Simulation summary

tantalum carbide Ta2C [No. 58] | PBEsol | resistivity at 300 K: 21.3 μΩ cm [expt.: Ta2C (hexagonal): resistivity 80 μΩ cm]
rubidium lithium bismuth antimonide Rb4Li2BiSb [No. 38], ε_[001] = +1.5%, uniaxial | HSE06 | lowest optical phonon at the zone centre (negative if imaginary): 41.93 cm⁻¹
AlPSe3 [C2/m] | HSE06+D3(BJ) | calculated smallest direct gap: 1.490 eV
potassium phosphide K3P [No. 194] | PBEsol (remark: without LO-TO splitting) | top optical phonon: 172 cm⁻¹
scandium zinc aluminum oxide ScZnAlO4 [No. 160], -3.6% strain along the [0001] axis, no transverse cell relaxation | PBEsol | calculated band gap: 3.40 eV
Mn2F3I [Cm] | rVV10 (remark: not the ground state) | net moment: 1.67 μB per atom
La6Ge2Se3S [No. 5] | PET-OMAD-S (machine-learned potential) | transverse speed of sound in a polycrystal: 1.815 km/s | elastic Debye temperature: 200.6 K
cinnabar-type CdTe, under biaxial strain of +2.4% in the (10-10) plane, other dimensions fixed | HSE06 | calculated smallest direct gap: 0.928 eV [expt.: unstrained CdTe (zincblende, F-43m): band gap 1.56 eV (300 K)]
Ca3AuN [Pm-3m] | PET-MAD-S 1.6 (machine-learned potential) | lowest optical phonon at the zone centre (negative if imaginary): 69.06 cm⁻¹
magnesium mercury tin selenide MgHg2Sn2Se5 [No. 160] | optB86b-vdW (remark: doubtful: it includes the strain energy of another functional's geometry) | energy of formation: -0.47 eV per atom
TiV2MoO6 [R3], +2.4% biaxial strain in the (11-20) plane, other dimensions held | r2SCAN (remark: doubtful: two programs disagree under PBEsol) | energy relative to the unstrained cell: 17.45 meV/atom
strontium calcium oxide SrCa2O3 [No. 164], at 4 GPa | M11 | calculated smallest direct gap: 10.57 eV